Computed values

PtS (P4_2/m), +1.5% shear strain between [100] and [001] / sX-LDA / calculated band gap 1.11 eV [experiment: unstrained PtS (P42/mmc): optical gap = 0.8 eV (298 K)]
Ga2Te5 (I4/m), +1.12% shear strain between [001] and [100] / AM05 / energy difference ΔE with respect to the unstrained lattice 0.237 meV per atom / τ 0.209 GPa
PtCoAl (Pnma) / EAM (force field) / elastic Debye temperature θ_D 316.1 K
RuNi2Pt2Pd (I4mm) / PET-OMat-S (machine-learned potential) / bulk elastic modulus 219 GPa
Hg3AsI3 (Pm) / PBEsol / enthalpy of formation -0.31 eV/atom
BaAg2Pd (Cmcm), -0.8% biaxial strain in the (100) plane / r²SCAN / average volume per atom 24.7 Å^3/atom
HfIrNiSi2 (Cccm) / SevenNet-l3i5 (machine-learned potential) (remark: without LO-TO splitting) / highest phonon wavenumber at q = 0 (without LO–TO splitting) 515 cm-1
Ti2MoGe6 (C222), +1% biaxial strain in the (001) plane / SevenNet-l3i5 (machine-learned potential) / energy difference ΔE with respect to the unstrained lattice 2.332 meV per atom / half-trace of the in-plane stress tensor (compression negative) 2.297 GPa